(100)-oriented intermetallic Ti2Ir surface (I4/mmm), 6.1 Å film
functional: GGA-PBEsol
density of electronic states g(E) within roughly 0.2 eV on either side of the Fermi level: 1.254 states/eV per atom

intermetallic Zr3PtPd2Al3 (P-62m)
functional: WC
density of electronic states g(E) within roughly 0.2 eV on either side of the Fermi level: 0.724 states/eV per atom

(101)-oriented intermetallic MgHf4In5 surface (P4/mmm), 12.2 Å film
functional: GGA-PBEsol
density of electronic states g(E) within roughly 0.2 eV on either side of the Fermi level: 0.749 states/eV per atom

(110)-oriented ordered TaW0.5Mo0.5 surface (P4mm), 6.8 Å film
functional: GGA-PBEsol
density of electronic states g(E) within roughly 0.2 eV on either side of the Fermi level: 1.027 states/eV per atom

Au4Ag3 (Immm), (001) surface, 10.0 Å film
functional: GGA-PBEsol
density of electronic states g(E) within roughly 0.2 eV on either side of the Fermi level: 0.266 states/eV per atom

iridium indium oxide (IrIn2O6) (Pnnm), (001)-oriented surface, 17.4 Å film
functional: HSE
density of electronic states g(E) within roughly 0.2 eV on either side of the Fermi level: 0.173 states/eV per atom

(001)-oriented intermetallic Rh4Ni surface (Immm), 19.7 Å film
functional: WC
density of electronic states g(E) within roughly 0.2 eV on either side of the Fermi level: 1.734 states/eV per atom

(010)-oriented intermetallic ScPdAu4 surface (C2/m), 4.3 Å film
functional: HSE12s
density of electronic states g(E) within roughly 0.2 eV on either side of the Fermi level: 0.457 states/eV per atom

tantalum nickel phosphide (TaNiP) (Pnma), (100)-oriented surface, 6.0 Å film
functional: r2SCAN+rVV10
density of electronic states g(E) within roughly 0.2 eV on either side of the Fermi level: 0.702 states/eV per atom

(10-10)-oriented intermetallic Mg2Tl surface (P-62m), 7.0 Å film
functional: GGA-PBEsol
remark: doubtful
density of electronic states g(E) within roughly 0.2 eV on either side of the Fermi level: 0.333 states/eV per atom

intermetallic TiCo3, (0001)-oriented film, about 8 Å thick, with Pt for the outermost Ti
functional: WC
density of electronic states g(E) within roughly 0.2 eV on either side of the Fermi level: 1.115 states/eV per atom
spin polarization near the Fermi level: -54.08 %
highest spin moment of any atom: 1.506 μB

barium lanthanum aluminum germanide (BaLaAl2Ge2) (P-3m1), (11-20)-oriented surface, 8.6 Å film
functional: GGA-PBEsol
density of electronic states g(E) within roughly 0.2 eV on either side of the Fermi level: 0.528 states/eV per atom

Mg2Pt (I4/mcm), (101) surface, 14.7 Å film
functional: GGA-PBEsol
remark: doubtful
density of electronic states g(E) within roughly 0.2 eV on either side of the Fermi level: 0.374 states/eV per atom

intermetallic Y3Ru2In (P4/mmm)
functional: optB86b-vdW
density of electronic states g(E) within roughly 0.2 eV on either side of the Fermi level: 0.540 states/eV per atom

potassium strontium ruthenium oxide (KSr2RuO5) (Immm), (010)-oriented surface, 12.2 Å film
functional: r²SCAN
remark: not the ground state
density of electronic states g(E) within roughly 0.2 eV on either side of the Fermi level: 0.150 states/eV per atom
spin polarization near the Fermi level: 19.79 %
highest spin moment of any atom: 1.658 μB

ScTi3 (Pmmn), (001) surface, 15.7 Å film
functional: r²SCAN
density of electronic states g(E) within roughly 0.2 eV on either side of the Fermi level: 1.225 states/eV per atom

(110)-oriented intermetallic Sc2Zr2Ag surface (I4/mmm), 6.7 Å film
functional: HSE
density of electronic states g(E) within roughly 0.2 eV on either side of the Fermi level: 0.771 states/eV per atom

intermetallic TiPt8 (I4/mmm)
functional: r2SCAN+SOC
density of electronic states g(E) within roughly 0.2 eV on either side of the Fermi level: 0.896 states/eV per atom

(100)-oriented intermetallic ZrMo4 surface (I4/m), 3.6 Å film
functional: SG4
density of electronic states g(E) within roughly 0.2 eV on either side of the Fermi level: 1.180 states/eV per atom

intermetallic MgAg3Ga3, (10-11)-oriented film, about 13 Å thick (on the ordered crystal's own axes)
functional: HSE
remark: doubtful
density of electronic states g(E) within roughly 0.2 eV on either side of the Fermi level: 0.225 states/eV per atom

(100)-oriented intermetallic PdAg4Sn surface (C2/m), 8.6 Å film
functional: r²SCAN
density of electronic states g(E) within roughly 0.2 eV on either side of the Fermi level: 0.228 states/eV per atom

ZrS, (100) film, about 9 Å thick
functional: TM
density of electronic states g(E) within roughly 0.2 eV on either side of the Fermi level: 0.644 states/eV per atom

LaSc2Ga4 (Immm), (001) surface, 8.8 Å film
functional: HSE
density of electronic states g(E) within roughly 0.2 eV on either side of the Fermi level: 0.354 states/eV per atom

(10-10)-oriented intermetallic TaW6 surface (R-3), 10.3 Å film
functional: HSE
density of electronic states g(E) within roughly 0.2 eV on either side of the Fermi level: 0.472 states/eV per atom

strontium rhodium antimonide (Sr2Rh3Sb4) (Fmmm), (001)-oriented surface, 19.9 Å film
functional: HSEsol
density of electronic states g(E) within roughly 0.2 eV on either side of the Fermi level: 0.400 states/eV per atom

(100)-oriented intermetallic YPd2Ga surface (Pnma), 10.9 Å film
functional: WC
density of electronic states g(E) within roughly 0.2 eV on either side of the Fermi level: 0.629 states/eV per atom

iridium nickel selenide (IrNiSe4) (C2/m), two-dimensional structure, 3 layers
functional: DFT-LDA
density of electronic states g(E) within roughly 0.2 eV on either side of the Fermi level: 0.563 states/eV per atom

intermetallic CaMgSc2Zn4 (R-3m)
functional: HSE
density of electronic states g(E) within roughly 0.2 eV on either side of the Fermi level: 0.425 states/eV per atom

(110)-oriented intermetallic BaMg3Ga2 surface (C2/m), 8.8 Å film
functional: MS1
density of electronic states g(E) within roughly 0.2 eV on either side of the Fermi level: 0.622 states/eV per atom

(100)-oriented intermetallic La5CoAu2 surface (Pbam), 4.5 Å film
functional: r²SCAN
density of electronic states g(E) within roughly 0.2 eV on either side of the Fermi level: 1.291 states/eV per atom

RhNiP (P-62m), (10-10) surface, 15.3 Å film
functional: r2SCAN+rVV10
density of electronic states g(E) within roughly 0.2 eV on either side of the Fermi level: 0.511 states/eV per atom

(11-20)-oriented ZnSnSbBi surface (R3m), 9.1 Å film
functional: EV93
density of electronic states g(E) within roughly 0.2 eV on either side of the Fermi level: 0.103 states/eV per atom